Computed values

compound, symmetry, theory, remark, "energy of mixing ΔE_mix (reference states: GaSe and GaTe, both in space group R3m) [meV per atom]"
Ga2TeSe, Pm, MS-B86bl, doubtful: it includes the strain energy of another functional's geometry, 12.80